Computed values

r2SCAN gives tetragonal F2 O5 Zn6 in I-4m2, #119 a modulus of rigidity of 13 GPa and a tensile modulus of 37 GPa.
r2SCAN+U gives rhombohedral Cr2 Ni1 O7 in R-3, #148 a modulus of rigidity of 25 GPa and a tensile modulus of 57 GPa.
r2SCAN predicts that monoclinic Cu1 Ni1 O2 in C2/m, #12 has a modulus of rigidity of 68 GPa and a tensile modulus of 181 GPa.
r2SCAN gives Be4CdPo3Te2 in Imm2 a modulus of rigidity of 29 GPa and a tensile modulus of 73 GPa.
r2SCAN gives triclinic Cu1 La11 Nb4 O28 in P1, #1 a modulus of rigidity of 55 GPa and a tensile modulus of 143 GPa.
r2SCAN predicts that trigonal N4 Na1 Nb3 in P-3m1, #164 has a modulus of rigidity of 115 GPa and a tensile modulus of 290 GPa.
r2SCAN gives hexagonal N2 Ta1 W1 in P-6m2, #187 a modulus of rigidity of 209 GPa and a tensile modulus of 529 GPa.
r2SCAN gives hexagonal Ba1 Pd5 in P6/mmm, #191 a modulus of rigidity of 42 GPa and a tensile modulus of 112 GPa.